Simulation summary

Calculations on a neutral vacant Ge site (site 2 of 7) in PbGe7 in P3m1, trigonal (calculated in a cell of 32 atoms) with DFT-PBEsol (remark: doubtful) yield a density of states within about 0.4 eV of the Fermi level of 0.246 states/eV per atom.